{"compound": "Au2Cu2Sn", "space_group": "P4/mbm, No. 127", "method": "r2SCAN+SOC", "density of states N(E) averaged over approximately E_F ± 0.4 eV [states/eV per atom]": 0.260}